formula & space group & case & theory & remark & result \\
\hline
Ta2AlC & P63/mmc & F trapped at a vacancy of Al, F next to 2 Al and 2 Ta, including the vacancy's formation, F taken from HF with release of H2, removed Al referred to the pure element & PBEsol on rescaled r²SCAN geometries & not checked against measurements & solution energy (without zero-point energy) 2.52 eV; solution energy (with zero-point energy from r2SCAN) 2.46 eV \\
interstitial Fe atom in organosilicate glass (SiCOH) with 25% CH2 bridges & - & in charge state +2, EF = (E_VBM + E_CBM)/2, averaged over the most favourable site per cell & r2SCAN meta-GGA & not checked against measurements; the glass is a bond-switching model & solution energy (against bulk Fe) 4.78 eV; solution energy (against a free Fe atom) 0.15 eV \\
hexagonal dipalladium silicide (Pd2Si) & P-62m, no. 189 & Pt replacing Si, lowest of the nonequivalent sites, elemental-reference or zero-vacancy-energy bounds for the rich limits, equilibrium with other compounds disregarded & optB86b-vdW on r²SCAN geometries & not checked against measurements & solution energy (Pd-rich, Pt from bulk Pt) 0.07 eV; solution energy (Si-rich, Pt from bulk Pt) 2.09 eV \\
tetragonal Nb4N3 & I4/mmm, no. 139 & Cd replacing N, lowest of the nonequivalent sites, elemental-reference or zero-vacancy-energy bounds for the rich limits, equilibrium with other compounds disregarded & RPBE on r²SCAN geometries & not checked against measurements & solution energy (Nb-rich, Cd from bulk Cd) 7.01 eV; solution energy (N-rich, Cd from bulk Cd) 8.84 eV \\
cubic tantalum monocarbide (TaC) & Fm-3m, no. 225 & Sn replacing Ta, chemical potentials bounded by the elemental phases or spontaneous vacancy formation, competing compounds not considered & PBEsol on r²SCAN geometries & not checked against measurements & solution energy (Ta-rich, Sn from bulk Sn) 4.75 eV; solution energy (C-rich, Sn from bulk Sn) 4.32 eV \\
an extra Sb atom in amorphous sp²-bonded BN & - & charge +1, Fermi level at mid-gap, mean over cells' lowest sites & r2SCAN meta-GGA & not checked against measurements; the glass is a bond-switching model; the guest binds to a flaw of the glass in some cells; the glass settled further in some cells & solution energy (against bulk Sb) 1.85 eV; solution energy (against a free Sb atom) -0.69 eV \\
an extra Bi atom in amorphous TaB2 & - & relaxed from the largest voids, mean over sites & PBEsol on r²SCAN geometries & not checked against measurements; a learned potential made the glass & solution energy (against bulk Bi) 4.58 eV \\
amorphous TiO2 with one added Ir atom & - & in charge state +3, EF = (E_VBM + E_CBM)/2, averaged over the most favourable site per cell & DD-PBE0 on r²SCAN geometries & not checked against measurements; a learned potential made the glass & solution energy (against a free Ir atom) -6.77 eV \\
Na2Si2O5 in non-crystalline form & - & one Ar atom, lowest-energy site in one cell, centered 2.82 Å from the nearest atom of the pristine glass, shortest contact Ar–Na 2.89 Å & rev-vdW-DF2 on r²SCAN+rVV10 geometries & not checked against measurements; a learned potential made the glass & solution energy (from the free gas, negative if bound) 0.03 eV \\
orthorhombic titanium monosilicide (TiSi) & Pnma, no. 62 & I bound to the Ti vacancy, I (6 Si, 4 Ti neighbours), host Si moved off lattice sites, vacancy formation included, I vs. I2 gas, Ti vs. elemental Ti & r2SCAN meta-GGA & not checked against measurements & solution energy (without zero-point energy) 6.32 eV; solution energy (with zero-point energy) 6.34 eV \\
Ti3SiC2 & P63/mmc & Mn on Si's site & RPBE on r²SCAN geometries & not checked against measurements & solution energy (against bulk Mn and bulk Si) 1.40 eV \\
cubic ruthenium monosilicide (RuSi) & Pm-3m, no. 221 & Zn replacing Ru, chemical potentials bounded by the elemental phases or spontaneous vacancy formation, competing compounds not considered & PBEsol on r²SCAN geometries & not checked against measurements & solution energy (Ru-rich, Zn from bulk Zn) 2.71 eV; solution energy (Si-rich, Zn from bulk Zn) 1.79 eV \\
hexagonal tantalum diboride (TaB2) & P6/mmm, no. 191 & Li replacing Ta & RPBE on r²SCAN geometries & not checked against measurements & solution energy (against bulk Li and bulk Ta) -0.63 eV \\
amorphous Hf2Si2O5N2 with one added Al atom & - & in charge state +1, EF = (E_VBM + E_CBM)/2, averaged over the most favourable site per cell & r²SCAN+rVV10 on r²SCAN geometries & not checked against measurements; a learned potential made the glass; charge or spin leaves the guest in some cells & solution energy (against bulk Al) -1.38 eV; solution energy (against a free Al atom) -5.12 eV \\
orthorhombic dinickel silicide (Ni2Si) & Pnma, no. 62 & Cu replacing Ni, most stable of the symmetry-inequivalent sites & PBEsol on r²SCAN geometries & not checked against measurements & solution energy (against bulk Cu and bulk Ni) 0.81 eV \\
IrO2 & P42/mnm & Co on O's site & r2SCAN meta-GGA & not checked against measurements & solution energy (against bulk Co and O2) 4.55 eV \\